a single Ge adatom on Cu(111) was studied in transition-state theory on PBEsol with r2SCAN+rVV10's prefactor (remark: the same calculation in r2SCAN+rVV10 missed its lab check on barriers; only a scale, as the barrier is under 3 kT), where its adatom hop rate per path along the easy diffusion direction at 25 °C equals 1.4e+11 s⁻¹, its adatom hop rate per path along the easy diffusion direction at 100 °C equals 2.3e+11 s⁻¹, its adatom hop rate per path along the easy diffusion direction at 250 °C equals 4.2e+11 s⁻¹ and its adatom hop rate per path along the easy diffusion direction at 400 °C equals 5.9e+11 s⁻¹. an adsorbed Co monomer on compressively strained Rh(111) (1.5%, biaxial) was studied in transition-state theory on PBEsol (remark: not checked against measurements), where its adatom hop rate per path along the easy diffusion direction at 25 °C equals 3.7e+09 s⁻¹, its adatom hop rate per path along the easy diffusion direction at 100 °C equals 1.4e+10 s⁻¹ and its adatom hop rate per path along the easy diffusion direction at 250 °C equals 6.4e+10 s⁻¹. Within transition-state theory on r2SCAN+rVV10, a single Pt adatom on Au(111) under 1.5% of biaxial compression (remark: not checked against measurements) is found to have an adatom hop rate per path along the easy diffusion direction at 25 °C of 1.7e+10 s⁻¹ and an adatom hop rate per path along the easy diffusion direction at 100 °C of 4.5e+10 s⁻¹.